Computed values

r2SCAN+rVV10 run on clean (111) facet of Pt, tetrakis(dimethylamido)hafnium adsorbed on a full inhibitor layer of trimethoxy(propyl)silane (bound by Si(nPr)(OMe)3 → SiC6H15O3* + ½ H2; 1.8 per nm²), less one molecule per cell,, surface cell area 1.67 nm² finished: minimum N(molecule)–Pt(surface) distance = 2.09 Å, minimum Hf(molecule)–Pt(surface) distance = 2.77 Å, h(Hf) of the precursor above the uppermost heavy atom of the unperturbed layer = -2.9 Å, q_Bader of the adsorbed molecule = 0.60 e